Simulation summary

Formula; Space group; Case; Functional; Result
orthorhombic perovskite lead zirconium oxide; Pbam; Ru-on-Zr substitution (RuZr); r²SCAN; "r_min(Ru–O), charge state q = +4 1.84 Å; off-center displacement of Ru (charge state +4) 0.09 Å; r_min(Ru–O), charge state q = +3 1.82 Å; off-center displacement of Ru (charge state +3) 0.09 Å; r_min(Ru–O), charge state q = +2 1.87 Å; off-center displacement of Ru (charge state +2) 0.07 Å"
MgZnO2; Pmc21; interstitial Ru, an ordered alloy; r²SCAN; "r_min(Ru–O), charge state q = +4 1.98 Å; r_min(Ru–O), charge state q = +3 2.05 Å; r_min(Ru–O), charge state q = +2 2.17 Å; r_min(Ru–O), charge state q = +1 1.93 Å; r_min(Ru–O), charge state q = 0 1.95 Å"